[rVV10] Ag2WSe4 in I-42m, no. 121, freestanding sheet, 1-layer: directionally averaged hole effective mass (harmonic mean) = 0.488 m0
[PBEsol] YZn2Al2 in I4/mmm, no. 139: enthalpy of formation = -0.4 eV per atom
[HSE06] MnAu8Cu2, (110) slab, around 8 Å in thickness, indices relative to the ordered structure's axes: magnetic moment per atom = 0.4 μB per atom
[PBEsol] La2SnGe2 in P4/mbm, no. 127, Sn-site Sb, 1 out of 6: density of states within about 0.4 eV of the Fermi energy = 0.463 states/eV per atom